DFT results

Crystal  Space group  System  Functional  Remark  Result
Li2HgGeTe2S2  C2, monoclinic  -  PET-OMAD-S+D3(BJ) (machine-learned potential)  -  isotropic shear modulus μ (Hill approximation) 12.03 GPa; VRH-averaged elastic modulus E 32.43 GPa; ν (Hill average) 0.348; longitudinal wave velocity of the polycrystalline aggregate 3.146 km/s; shear sound speed (polycrystalline) 1.519 km/s; θ_D from the mean sound velocity 175.8 K
LaGa2  P6/mmm, hexagonal  -3.6% biaxial strain in the (11-20) plane, other dimensions held  PBEsol  without LO-TO splitting  top zone-centre optical mode 276 1/cm
Co4AgRu5  P4/mmm  -  vdW-DF-C09  -  mean density of states in a window of roughly ±0.2 eV centred on E_F 1.324 states/eV per atom; spin polarization near E_F -2.36 %; max. atomic spin moment m_s 0.749 μB
CeFe2Al3  P6/mmm  -  r2SCAN  not the ground state; doubtful  mean density of states in a window of roughly ±0.2 eV centred on E_F 1.358 states/eV per atom; spin polarization near E_F -71.18 %; max. atomic spin moment m_s 2.644 μB
FeRhCo2  P4/mmm  -  r2SCAN  -  V/N 12.2 Å³ per atom
Bi6O8S  R-3, rhombohedral  at 10 GPa  PBEsol  -  V/N 15.2 Å³ per atom
B7P3As2Sb2  R3m, rhombohedral  -  PET-MAD-S 1.6 (machine-learned potential)  -  isotropic shear modulus μ (Hill approximation) 116.3 GPa; VRH-averaged elastic modulus E 271.8 GPa; elastic modulus C11 301.0 GPa; elastic modulus C12 60.86 GPa; elastic modulus C13 40.94 GPa; elastic modulus C33 341.8 GPa
SrCo2O3  Cmmm, orthorhombic  +3.38% shear strain between [001] and [010]  HSE03  doubtful  net magnetization 0.60 μB per atom